Calculations on NpF3 in P63/mmc with DFT (PBEsol) yield a magnetic moment of 1.00 μB per atom.
Calculations on Co$_{3}$Rh$_{5}$ in P4/mmm, no. 123 (on the lattice of Co3Pd5) with DFT (PBEsol) yield a magnetic moment of 0.78 μB per atom.
With DFT (r2SCAN), we obtain for Cd$_{4}$Mn$_{6}$TeS$_{3}$Se$_{6}$ in Pm, no. 6 (spins alternating (010) planes) a magnetic moment of 0.00 μB per atom.
With DFT (r2SCAN), we obtain for VFe$_{2}$Pt$_{2}$ in C2/m, no. 12 (-2% uniaxial strain along [010]) (remark: doubtful) a magnetic moment of 0.91 μB per atom.